First-principles data

PBE+U gives EuAg$_2$Te$_2$ in Pnma, No. 62 an energy of formation of -0.86 eV/atom. GGA-PBEsol predicts that PbZnSeTe in R3m, No. 160 has an energy of formation of -0.32 eV/atom.